First-principles data

r²SCAN gives Sr₂LuIn₃O₈ (R3̄m) a harmonic average of the effective mass of holes over crystal directions of 2.073 mₑ.